First-principles data

CPdTi₂ (space group R3m) was studied in r2SCAN, where its mean Bader charge (Ti) equals 1.53 e, its mean Bader charge (Pd) equals -1.02 e and its mean Bader charge (C) equals -2.04 e.
Bi₂FeO₆Zn (space group P4mm) was studied in r²SCAN+U, where its mean Bader charge (Bi) equals 1.96 e, its mean Bader charge (Zn) equals 1.36 e, its mean Bader charge (Fe) equals 1.88 e and its mean Bader charge (O) equals -1.19 e.
Within r2SCAN, Cr₄GaNiSe₈ (space group F-43m) is found to have a mean Bader charge (Ni) of 0.51 e, a mean Bader charge (Ga) of 1.09 e, a mean Bader charge (Cr) of 1.25 e and a mean Bader charge (Se) of -0.83 e.
C₁₂H₁₄CuF₃O₂ (space group P-1) was studied in r²SCAN+rVV10, where its mean Bader charge (Cu) equals 0.81 e, its mean Bader charge (H) equals 0.05 e, its mean Bader charge (C) equals 0.25 e, its mean Bader charge (O) equals -1.20 e and its mean Bader charge (F) equals -0.68 e.